Calculated properties

Calculations on atomic H adsorbed on Al/Cu-terminated θ-CuAl2(101) with rev-vdW-DF2 yield a shortest H–Cu bond length between adsorbate and surface of 1.70 Å and a shortest H–Al bond length between adsorbate and surface of 1.74 Å.